Computed values

At the r2SCAN+rVV10 level, free-standing GeO<sub>2</sub> in the rutile structure (P42/mnm, (101) slab, thickness = 6 cation layers) (bare) (remark: not checked against measurements) shows a surface stress along the cell's 4.40 Å edge (positive if tensile) of 0.10 N/m, a surface stress perpendicular to the cell's 4.40 Å edge (positive if tensile) of 1.08 N/m and a magnitude of the shear surface stress along the cell's 4.40 Å edge of 0.00 N/m.